DFT results

## BaCd$_{2}$Te$_{3}$ [No. 31]
r²SCAN+rVV10 results
rigidity modulus: 11 GPa
Young's modulus: 30 GPa

## Ba$_{2}$La$_{3}$As$_{3}$S$_{2}$ [No. 139]
r²SCAN+rVV10 results
total magnetic moment per atom: 0.00 μ_B/atom

## SrCaN [No. 166]
vdW-DF-cx results
atomic volume: 25.8 A^3/atom

## TlSc$_{5}$S$_{6}$ [No. 164], (0001) face
DFT (r2SCAN) results
γ$_{surf}$: 0.20 J/m^2

## CuGaBPO$_{6}$ [No. 9]
hybrid DFT (HSE06) results
atomic volume: 15.0 A^3/atom

## FeAl [P4/mmm]
DFT (r2SCAN) results
r.m.s. velocity on the Fermi surface: 4.66 10⁵ m/s
intraband plasma frequency for a-axis polarisation: 4.58 eV
plasma frequency along the b axis: 4.58 eV
c-axis plasma frequency: 4.96 eV

## Ni$_{2}$TaSi [No. 194], (10$\bar{1}$3) face, NSP calculation
DFT (PBEsol) results
γ$_{surf}$: 2.74 J/m^2

## AgAlP$_{2}$S$_{6}$ [No. 163], (0001) face
r²SCAN+rVV10 results
E$_{vac}$ − E$_{VBM}$: 6.07 eV

## MnCoB$_{2}$ [No. 2], (001) face, slab: large
RPBE results
O adsorption energy (RPBE): -0.22 eV

## C$_{6}$H$_{5}$O$_{3}$N [No. 4]
r²SCAN+rVV10 results
mass per unit volume: 1.69 g/cm³
formation energy ΔE$_{cp}$ relative to the most competing phases: 210 meV/atom
cohesive energy (E$_{coh}$): 5.19 eV/atom

## Pt6CuPb [Fm-3m]
r²SCAN+rVV10 results
formation energy per atom: -0.07 eV/atom

## GaAlO$_{3}$ [No. 148]
DFT (r2SCAN) results
formation energy per atom: -2.68 eV/atom